Simulation summary

With r²SCAN+D3(BJ), we obtain for Ga incorporated on the Sn sublattice in trigonal ZrSnS$_4$ (#156) (1 in every 4 substituted) a substitution energy of 1.04 eV.

Calculations on Ba2SrPbO (P4/mmm) with DFT (PBE) (remark: doubtful: the cell and its end members may not have kept one structure) yield a ΔE$_{mix}$ vs. Pm$\bar{3}$m Ba$_3$PbO and Pm$\bar{3}$m Sr$_3$PbO of 17.39 meV/atom.

With PET-OMat-S (machine-learned potential), we obtain for the (010) surface of orthorhombic SnSiO$_4$ (#65) (12.9 Å thick) a γ$_{surf}$ of 1.05 J m-2.

With DFT (PBEsol), we obtain for Pd incorporated on the Co sublattice in orthorhombic CoCuGe$_2$ (#31) (12.5% Pd doping) a mean density of states in a window of roughly ±0.4 eV centred on E$_F$ of 0.423 states/eV per atom.